Simulation summary

PBEsol run on tetragonal Al3V [I4/mmm], hop of a host Al atom into an adjacent Al vacancy, D0_22 phase, 2.78 Å hop of Al from Wyckoff position 2b to Wyckoff position 4d, jump vector (-0.5, 0, -0.25) in fractional coordinates (remark: not checked against measurements) finished: energy barrier = 0.91 eV, energy barrier of the reverse jump = 1.11 eV
ωB97M-V//r2SCAN+rVV10 run on hydroxylated ZnO (wurtzite) (0001), 5.6 bridging OH/nm^2, reaction O-H* + O-ZnEt* → (O)2Zn* + C2H6 (later ligand exchange; following O-H* + ZnEt2 → O-ZnEt* + C2H6; the grafted Zn is bonded to one O and one OH of the surface), 1.08 nm² supercell (remark: r2SCAN+rVV10 missed its lab check on barriers; may be largely strain; the polar slab has an unscreened field) finished: activation barrier = 1.68 eV, reverse barrier (from the adsorbed products) = 0.88 eV
PBEsol run on wurtzite GaN co-doped with Mg (16.7% of cation sites) and Ta (8.33% of cation sites), unstressed, disorder represented by a single Ga36Mg8Ta4N48 quasirandom cell (remark: the same calculation in HSE06 missed its lab check) finished: calculated band gap (counting any defect levels) = 1.71 eV
r2SCAN-D4//ωB97X-D3(BJ) run on the reactant complex of the gas-phase addition MoOF4 + NH3 → Mo(NH2)(OH)F4, singlet (remark: not checked against measurements) finished: enthalpy at 298 K relative to the separated reactants = -56.0 kJ/mol